{"compound": "copper", "space_group": "No. 225", "system": "Zn impurity on the (100) surface, surface: vicinal (9 -1 1) (no reconstruction), step-edge direction: [011], terrace width: 11.4 Å, coverage: 1 Zn per 7.6 Å of step", "method": "r²SCAN+rVV10 on rescaled PBEsol geometries", "remark": "this method missed its lab check; the binding is too near zero to tell its sign", "binding energy to the step (from its best terrace site to its best step site, positive if it gathers at steps) [eV]": 0.02, "change in the step energy per length (on moving the Zn from the terrace to the step) [meV/Å]": -2, "log10 of the ratio of its best step site's occupancy to its best terrace site's (dilute Boltzmann estimate at 25 °C)": 0.3, "log10 of the ratio of its best step site's occupancy to its best terrace site's (dilute Boltzmann estimate at 200 °C)": 0.2, "log10 of the ratio of its best step site's occupancy to its best terrace site's (dilute Boltzmann estimate at 400 °C)": 0.1}
{"compound": "ruthenium", "space_group": "No. 194", "system": "Co impurity on the (0001) surface, non-reconstructed (01-19) stepped surface, terraces of average width 10.5 Å bounded alternately by A and B steps, for the densely packed B step with triangular microfacets, Co line density 1/(8.1 Å) along the step", "method": "LDA on rescaled PBEsol geometries", "remark": "the same calculation in r2SCAN+rVV10 missed its lab check", "binding energy to the step (from its best terrace site to its best step site, positive if it gathers at steps) [eV]": 0.16, "change in the step energy per length (on moving the Co from the terrace to the step) [meV/Å]": -19, "log10 of the ratio of its best step site's occupancy to its best terrace site's (dilute Boltzmann estimate at 25 °C)": 2.6, "log10 of the ratio of its best step site's occupancy to its best terrace site's (dilute Boltzmann estimate at 200 °C)": 1.7, "log10 of the ratio of its best step site's occupancy to its best terrace site's (dilute Boltzmann estimate at 400 °C)": 1.2}